r2SCAN-D4//ωB97X-D3(BJ) gives the gas-phase reaction RuO4 + Si(OH)2(OSiH3)2 → RuO3(OSi(OH)(OSiH3)2)(OH) (second reactant: a molecular model of a geminal silanol; surface modeled: silica) (remark: not checked against measurements) an activation enthalpy at 298 K (from separated reactants, singlet path) of 96.7 kJ/mol.
PBE0-D3(BJ)//ωB97X-D3(BJ) predicts that gaseous [LiH]2 (name: lithium hydride dimer) (remark: not checked against measurements) has a vertical ionization energy of 8.14 eV and an adiabatic ionization energy of 6.96 eV.
transition-state theory on r2SCAN+rVV10 predicts that the reaction [C4H10O3P]H* + MoCl5 → [C4H10O3P]MoCl4* + HCl at a full inhibitor layer of butylphosphonic acid (bound by BuPO3H2 + OH* → PC4H10O3* + H2O; 4.5 per nm²), less one molecule per cell, on hydroxylated m-ZrO$_{2}$($\bar{1}$11) with 4.5 × 10¹⁴ bridging OH/cm² (10 Pa gas pressure, 1.33 nm² cell) (remark: not checked against measurements; a chelated product may be lower; an unconfirmed saddle; the reference layer relaxed to a lower form; the separated products may be too high; with estimated vibrations) has a log10 of the net rate per site in s⁻¹, ignoring competing reactions (250 °C) of -3.0, a log10 of the net rate per site in s⁻¹, ignoring competing reactions (400 °C) of -2.5 and a log10 of the net rate per site in s⁻¹, ignoring competing reactions (550 °C) of -2.1.
HSE06 ΔSCF on r2SCAN geometries predicts that an In atom (neighbours O at 2.07, 2.13, 2.19, 2.22, 2.25 and 2.36 Å; nearest metal Ga at 3.17 Å; 2.63 Å from the defect) at interstitial H (charge +1; as a hydroxyl; nearest metals Zn at 2.4 Å, In at 2.6 Å, In at 2.7 Å, In at 2.8 Å and In at 2.8 Å) in amorphous InGaZnO4 (cooled at 3 K/ps) (remark: not checked against measurements; a learned potential made the glass; without the cell's charged background, about 0.2 eV higher per unit of positive charge) has a core-level In 3d binding-energy shift (relative to its element's mean in the defect-free film) of -0.08 eV.